We ran GGA-PBE on Ti4H3 [Pm-3m] and found that its D_calc is 4.44 g/cc, its decomposition energy (negative if stable) is 61 meV/atom, its atomisation energy per atom is 4.25 eV/atom and its density of states at the Fermi level is 1.23 per eV per atom.

When TaHgO3 [P-31m] is calculated with r²SCAN, the D_calc is 7.79 g/cc, the decomposition energy (negative if stable) is 30 meV/atom and the atomisation energy per atom is 5.62 eV/atom.

When NaLaMg4P4 [P2/c] is calculated with r²SCAN, the net magnetization is 0.00 Bohr magnetons per atom.

We ran HSE06 on PtAcP [P63/mmc] and found that its D_calc is 11.14 g/cc.

When Cu2LiSbS4 [I-4] is calculated with HSE06, the enthalpy of formation is -0.53 eV/atom.

When OsP4 [C2/c] is calculated with HSE06, the theoretical smallest direct gap is 1.44 eV. Measurements on OsP4 (h, triclinic, P-1) find a band gap of 0.6 eV (powder, 450 to 500 K, thermal gap, twice the resistivity activation energy, resistivity vs temperature).

When Mg4Li2GeAs2 [P-3m1] is calculated with r²SCAN, the D_calc is 3.02 g/cc, the decomposition energy (negative if stable) is 10 meV/atom and the atomisation energy per atom is 2.88 eV/atom.

We ran r²SCAN on LuThTaO6 [P-6] and found that its volume per atom is 10.9 Å³ per atom.